Calculated properties

Q: What does PBEsol give for Tb-doped monoclinic Hf0.5Zr0.5O2 (P21/c) with Tb on 6.25% of cation sites and charge-compensating vacancies on 1.56% of O sites (stress-free, one quasi-random Hf15Zr15Tb2O63 cell) (remark: not checked against measurements)?
A: The pseudocubic short-axis length is 5.150 Å, the intermediate-length cell edge in the pseudocubic setting is 5.202 Å and the longest edge of the pseudocubic cell is 5.313 Å.

Q: What does r2SCAN give for vacancy-mediated migration of titanium in cubic ScAl in Pm-3m (on Al's site, paired with a vacancy of Al)?
A: The Bader charge on Ti at the saddle point is -0.01 e, the Ti magnetic moment at the saddle point is 1.73 Bohr magnetons, the relaxation volume at the saddle point is 14.1 Å^3, the minimum Ti-Sc distance at the transition state is 2.92 Å and the minimum Ti-Al distance at the transition state is 3.06 Å.

Q: What does CCSD(T)//ωB97X-D3(BJ) give for the gas-phase dissociation SiPhF3 → SiF3 + Ph (remark: not checked against measurements)?
A: The ΔE_diss(0 K) is 4.74 eV.

Task: estimate the HISS result for O_i defect in amorphous In-Ga-Zn oxide, cation ratio In:Ga:Zn = 10:1:1 (at a site where it rests at charge 0 as a peroxide ion, with O bonded to In at 2.17 Å, In at 2.21 Å, and O bonded to In at 2.16 Å, In at 2.24 Å, Fermi level at the conduction band minimum, against ½O2) (remark: a learned potential made the glass; not checked against measurements, and a related check on crystals missed; one site in one model).
Answer: formation energy at charge -2 -0.97 eV